Calculated properties

According to DFT (r2SCAN), Zn3CdTeSe3 (R3m) has a density of 5.454 g/cc, a mean NN distance of 2.519 Å, a length of lattice vector a of 8.351 Å, a lattice parameter c of 10.18 Å, an average distance between Te and its 4 nearest neighbours of 2.643 Å and an average distance between Se and its 4 nearest neighbours of 2.527 Å.
At the DFT (r2SCAN) level, Cs3RbAs4O8 (Pm) shows a density of 4.306 g/cc, a mean NN distance of 2.047 Å, a length of lattice vector a of 7.709 Å, a b-axis lattice constant of 5.579 Å, a lattice parameter c of 8.186 Å and a conventional unit cell angle β of 92.83 deg.
According to DFT (PBE), AlGa3P2As2 (Fmm2) has a density of 4.184 g/cc, a mean NN distance of 2.417 Å, a length of lattice vector a of 7.949 Å, a b-axis lattice constant of 7.949 Å, a lattice parameter c of 11.25 Å and an average distance between Al and its 4 nearest neighbours of 2.429 Å.
At the DFT (PBEsol) level, Si4Ge3C (P-43m) shows a density of 3.964 g/cc, a mean NN distance of 2.143 Å, a length of lattice vector a of 5.234 Å, an average distance between C and its 4 nearest neighbours of 2.010 Å and an average distance between Ge and its 4 nearest neighbours of 2.364 Å.
At the DFT (PBE) level, MgZnSnGeN4 (P1) shows a density of 5.382 g/cc, a mean NN distance of 1.976 Å, a length of lattice vector a of 5.394 Å, a b-axis lattice constant of 5.716 Å, a lattice parameter c of 6.746 Å and an average distance between Zn and its 4 nearest neighbours of 2.085 Å.
At the DFT (PBE) level, YScIn4Al2N8 (Fmm2) shows a density of 6.546 g/cc, a mean NN distance of 2.208 Å, a length of lattice vector a of 6.453 Å, a b-axis lattice constant of 9.229 Å, a lattice parameter c of 12.94 Å and an average distance between Sc and its 6 nearest neighbours of 2.248 Å.
At the DFT (PBEsol) level, RhAg3 (Cmmm) shows a density of 11.27 g/cc, a mean NN distance of 2.758 Å, a length of lattice vector a of 5.697 Å, a b-axis lattice constant of 7.999 Å, a lattice parameter c of 2.758 Å and an average distance between Ag and its 12 nearest neighbours of 2.812 Å.
According to DFT (PBEsol), LiZn2Mn3O8 (R3m) has a density of 5.166 g/cc, a mean NN distance of 1.921 Å, a length of lattice vector a of 5.721 Å, a lattice parameter c of 14.65 Å and an average distance between Zn and its 4 nearest neighbours of 2.009 Å.
At the DFT (PBEsol) level, Cd3HgTeS3 (Cm) shows a density of 5.833 g/cc, a mean NN distance of 2.564 Å, a length of lattice vector a of 15.68 Å, a b-axis lattice constant of 4.260 Å, a lattice parameter c of 7.319 Å and a conventional unit cell angle β of 117.5 deg.
At the r2SCAN+D3(BJ) level, AlGaB10N10As2 (P1) shows a density of 2.769 g/cc, a mean NN distance of 1.530 Å, a length of lattice vector a of 5.033 Å, a b-axis lattice constant of 6.668 Å, a lattice parameter c of 9.097 Å and a mean Al NN distance of 1.815 Å.
At the DFT (PBEsol) level, TaNbSe8I (I422) shows a density of 6.039 g/cc, a mean NN distance of 2.522 Å, a length of lattice vector a of 9.435 Å, a lattice parameter c of 12.76 Å, an average distance between Ta and its 8 nearest neighbours of 2.647 Å and an average distance between Nb and its 8 nearest neighbours of 2.647 Å.
At the DFT (PBEsol) level, CdMg2ZnS2Se2 (Cmm2) shows a density of 3.902 g/cc, a mean NN distance of 2.426 Å, a length of lattice vector a of 8.143 Å, a b-axis lattice constant of 8.192 Å, a lattice parameter c of 5.723 Å and an average distance between Zn and its 4 nearest neighbours of 2.402 Å.